First-principles data

At the HSEsol level, AuCe2Si2Zn (P-6m2, hexagonal) shows a largest atomic spin magnetic moment of 1.113 μB. At the DFT-r2SCAN level, orthorhombic gadolinium scandate (-1% uniaxial strain along [001]) shows a largest atomic spin magnetic moment of 6.915 μB, an E_strained − E_unstrained of 0.874 meV/atom and a uniaxial stress (+ tensile, − compressive) of -2.216 GPa. At the r2SCAN+rVV10 level, Cl5CoFSn (P1, triclinic) (at 2 GPa) shows a largest atomic spin magnetic moment of 2.590 μB. According to DFT (LDA), RuNO2F6 (Cmmm) (at 6 GPa) (remark: doubtful: differences from other cells or methods may come from unequal k-meshes, smearings or other settings) has a largest atomic spin magnetic moment of 1.896 μB. At the PBEsol+SOC level, AgFeI4 (I-4, tetragonal) (remark: not the ground state) shows a largest atomic spin magnetic moment of 3.490 μB and a maximum absolute local orbital moment of 0.125 μB. Experiment gives BiFeO3 (perovskite, R3c) an ordered moment of 3.7 μB (for Fe, neutron diffraction). At the DFT-HSE06 level, bismuth ferrite (BiFeO3) (R-3c, rhombohedral) shows a largest atomic spin magnetic moment of 4.191 μB. At the B1WC level, CdCrF6 (R-3, rhombohedral) shows a largest atomic spin magnetic moment of 1.898 μB. At the DFT (LDA) level, Cl6MnNa2Sn (R3, rhombohedral) (on the lattice of Na2MnSnBr6) shows a largest atomic spin magnetic moment of 4.300 μB. According to WC, Sr2RuInO6 (Fm-3m) (remark: not the ground state) has a largest atomic spin magnetic moment of 1.468 μB. At the LMBJ level, AuCsMnTe2 (Cmme, orthorhombic) (on the lattice of CsAuHgTe2) shows a largest atomic spin magnetic moment of 4.235 μB. According to TASK, Cl6KMnSc (P312, trigonal) has a largest atomic spin magnetic moment of 4.638 μB. According to r2SCAN+rVV10, Cu7Ti (Fm-3m, cubic) (on the lattice of TiIr7) (remark: doubtful) has a largest atomic spin magnetic moment of 1.157 μB. According to DFT-r2SCAN, MoO6TiV2 (R3, rhombohedral) (-2.4% biaxial strain in the (11-20) plane) (remark: doubtful: the cells may be in different spin or electronic states, so their differences needn't come from the stated change) has a largest atomic spin magnetic moment of 1.827 μB and an E_strained − E_unstrained of 9.763 meV/atom. According to DFT-HSE06, Ba2O4V (I4/mmm, tetragonal) has a largest atomic spin magnetic moment of 0.843 μB. According to SOGGA, vanadium ditelluride (VTe2) (P-6m2, hexagonal) has a largest atomic spin magnetic moment of 0.932 μB. At the N12-SX level, O4RuTa (I4_1md, tetragonal) shows a largest atomic spin magnetic moment of 0.821 μB.